DFT results

crystal, symmetry, method, volume [Å³/atom]
Si₂O₃(OH)₂, Ccc2, r2SCAN+rVV10, 11.7